DFT results

When vapor-phase GeH₂ insertion into a bond of SiCl(CH₃)₃ producing CH₃Si(CH₃)₂GeH₂Cl is calculated with ωB97X-D3(BJ), the R_Si–Cl (reacting bond in reactant 1) is 2.08 Å, the Si–Cl Mayer bond order in the first reactant (reacting bond) is 1.09 and the Hirshfeld charge of Si in the first reactant is 0.39 e.